DFT results

* amorphous In-Ga-Zn oxide (In:Ga:Zn = 3:1:1), O atom (bonded to 3 In; 2.68 Å from the defect) at an O vacancy holding one H (charge +1; as H on metal; the missing O was bonded to 4 In; nearest metals In at 2.1 Å, In at 2.3 Å, In at 2.3 Å, In at 2.5 Å and In at 3.1 Å): r2SCAN (remark: such values missed their lab check; a learned potential made the glass) ¹⁷O quadrupolar coupling constant C_Q 5.86 MHz, quadrupole asymmetry parameter η 0.17
* sublimation Fe2(iPr-amd)4(s) → Fe2(iPr-amd)4(g), molecular solid, C2/c, 2 f.u. per primitive cell: r2SCAN-D4//rev-vdW-DF2 (remark: the same calculation in rev-vdW-DF2 missed its lab check on differences between like compounds) magnitude of the static lattice energy (vibrations neglected) 148.6 kJ/mol, ΔH_subl at 298 K (est., static energy less 2RT) 143.6 kJ/mol, D4 London dispersion contribution to the sublimation energy (no vibrations) 112.0 kJ/mol
* CH3 adsorbed on Ni-terminated δ-Ni2Si(100) (axes b < a < c) precovered with 22.9 Ni per nm², simulation cell of 1.05 nm² in the surface plane: rev-vdW-DF2 shortest interfacial C–Ni bond, adsorbate C to surface Ni 1.97 Å, shortest interfacial H–Ni bond, adsorbate H to surface Ni 1.80 Å, longest C–H bond in the adsorbed species 1.14 Å
* monoclinic zirconia, Ti_Zr-Ga_Zr complex, charge -1, atom: O with 1 Ti at 1.99 Å, 2 Zr at 2.15 to 2.21 Å and 1 Ga at 2.47 Å, 2.0 Å from the defect: PBEsol ΔSCF on r2SCAN geometries (remark: such values missed their lab check) O 1s core-level shift relative to the same site in the perfect crystal -0.57 eV, O 1s core-level binding energy shift relative to the average over O sites in the perfect crystal -0.35 eV
* TiC (space group Fm-3m), Nb on Ti's site: r2SCAN (remark: not checked against measurements) Nb impurity formation energy, referenced to bulk Nb and bulk Ti 0.28 eV
* titanium nitride (TiN) (space group No. 225), vacancy-assisted Sc migration, Ti sublattice, paired with V_Ti, rich limits at the elemental references or the onset of spontaneous vacancy formation, other compounds not considered: PBEsol on r2SCAN geometries (remark: the same calculation in r2SCAN missed its lab check; diffusion in real samples may be far faster) activation energy of diffusion with equilibrium vacancies, Ti-rich 6.49 eV, activation energy of diffusion with equilibrium vacancies, N-rich 3.95 eV
* aqueous cleavage of the Si-Si bond of Si(OH)-Si at a corner of a ten-atom cage cut from silicon and capped with H, as on a (111) face (a cluster model of silicon) by HF with H3O⁺, reactants plus 3 explicit H2O, preformed etchant complex conc. 1 M, associative mechanism: ωB97M-V/C-PCM//B3LYP-D4 (remark: this method missed its lab check; a lower path may exist) effective activation Gibbs energy at 25 °C (maximum rise above the lowest preceding minimum, reactants included) 126.9 kJ/mol, log₁₀(k_TST/s⁻¹) per bond (25 °C, [preassociated etchant] = 1 M) -9.4
* the reaction Zr(N(CH3)2)4(g) + Si2H6(g) → ZrSi2(s) + 4 CH3NCH2(g) + 5 H2(g): RPBE//rev-vdW-DF2 (remark: this method missed its lab check, putting depositions too far uphill) ΔE_el for the reaction 3.63 eV, free energy change of the reaction at 200 °C, 1 bar of each gas -1.32 eV, free energy change of the reaction at 300 °C, 1 bar of each gas -2.19 eV, free energy change of the reaction at 400 °C, 1 bar of each gas -3.06 eV